DFT results

| Crystal | System | Theory | Remark | Result |
|---|---|---|---|---|
| amorphous In-Zn-O with In:Zn = 1:1 | O atom (bonded to 2 In and 1 Zn at 2.02 to 2.22 Å), melt-quench model no. 3, without defects | LAK on r2SCAN geometries | such values missed their lab check; a learned potential made the glass | electric quadrupole coupling constant C_Q of the O-17 nucleus 2.05 MHz |
| amorphous oxide with a metal composition of In:Ga:Zn = 2:3:1 | O atom (neighbours Ga at 1.91 Å (which has 4 O), Zn at 2.08 Å (4 O), In at 2.25 Å (5 O), In at 2.31 Å (5 O); 2.26 Å from the defect) at an O vacancy (charge +2; the missing O was bonded to 1 In and 2 Ga; nearest metals In at 2.2 Å, Ga at 2.2 Å, Ga at 2.3 Å, In at 3.4 Å and Zn at 3.4 Å) | r²SCAN | such values missed their lab check; a learned potential made the glass | electric quadrupole coupling constant C_Q of the O-17 nucleus -2.95 MHz; EFG asymmetry parameter η 0.85 |
| amorphous Ga-Zn-O with Ga:Zn = 1:1 | O atom (bonded to 2 Ga and 2 Zn; 3.54 Å from the defect) at interstitial H (charge +1; as a hydroxyl; nearest metals Ga at 2.4 Å, Ga at 2.5 Å, Ga at 2.5 Å, Zn at 2.6 Å and Zn at 2.7 Å) | r²SCAN | such values missed their lab check; a learned potential made the glass | electric quadrupole coupling constant C_Q of the O-17 nucleus -3.17 MHz; EFG asymmetry parameter η 0.66 |
| amorphous oxide with a metal composition of In:Ga:Zn = 4:1:1 | O atom (bonded to 3 In and 1 Zn; 3.20 Å from the defect) at interstitial H (charge +1; as a hydroxyl; nearest metals Ga at 2.5 Å, In at 2.5 Å, In at 2.5 Å, Zn at 2.7 Å and In at 3.3 Å) | r²SCAN | such values missed their lab check; a learned potential made the glass | electric quadrupole coupling constant C_Q of the O-17 nucleus -1.31 MHz; EFG asymmetry parameter η 0.47 |